First-principles data

| formula | symmetry | functional | remark | formation energy referenced to the C2/m phases of Bi6S2Se2Te5 and In6S2Se2Te5 [meV per atom] |
|---|---|---|---|---|
| In3Bi3S2Se2Te5 | Cm | optB86b-vdW | doubtful: it includes the strain energy of another functional's geometry | 10.96 |